| Formula | Space group | System | Method | Remark | Result |
|---|---|---|---|---|---|
| bixbyite indium oxide | No. 206 | N_O–N_O center, in its lowest form at each charge | r²SCAN | not checked against measurements | Ω_rel for q = +1 with EF at the valence-band maximum 4.2 Å3; relaxation volume at charge +1, Fermi level at the bottom of the conduction band 9.6 Å3 |
| HfZrO4 | Pc | C on O's site next to F on O's site, an ordered alloy, in its lowest form at each charge | r²SCAN | not checked against measurements | min eig(Pij), elastic dipole tensor, q = -1, EF − E_VBM = 0 (positive for expansion) 2.6 eV; intermediate principal component of the defect elastic dipole in charge state -1, Fermi energy at the valence-band maximum, positive for a defect that expands the host 12.0 eV; most positive principal value of the elastic dipole tensor for charge state -1, Fermi level pinned at the VBM (positive for an expansive defect) 14.3 eV |
| gaseous CoCl2(tmeda) | - | name: dichloro(tetramethylethylenediamine)cobalt | ωB97X-D3(BJ) | - | Hirshfeld charge on Co 0.26 e; Hirshfeld atomic charge of each Cl -0.36 e; Hirshfeld charge on the tetramethylethylenediamine ligand 0.47 e; Hirshfeld spin population ρ_spin(Co) 2.66; unpaired spin population on each chlorine from Hirshfeld analysis 0.10; Hirshfeld spin population on the tetramethylethylenediamine ligand 0.14 |
| wurtzite ZnO | P63mc | Pt on Zn's site, charge +1, spin 1/2, about Cs symmetry, nucleus: Zn with 4 O at 1.95 to 2.03 Å, 3.07 Å from the atom with the most spin | DD-PBE0 on HSE06 geometries | - | ⁶⁷Zn quadrupolar coupling constant CQ 18.9 MHz; net unpaired spin inside the atomic Voronoi polyhedron 0.000 electrons |